Simulation summary

one-shot HSE06 on r²SCAN+rVV10 orbitals and geometries gives a vacuum-separated HfO2 (101) slab containing 6 cation planes and constructed from the tetragonal structure (space group P42/nmc) (indexed on a 3.6 × 3.6 × 5.2 Å cell, bare, doped with 1 Al for Hf and 1 interstitial H per 45 Å² cell, dopants in the outermost cation layer) (remark: the same calculation in r2SCAN+rVV10 missed its lab check; includes the doped film's leaving its phase; the doped film is only metastable with the dopants in the middle) an energy change on moving Al from the slab center to the given site (negative if downhill) of -2.574 eV per Al.